Computed values

DFT (LDA) run on β-gallium monoselenide in P63/mmc, #194, -1% uniaxial strain along [0001] finished: median energy of the optical transitions = 4.443 eV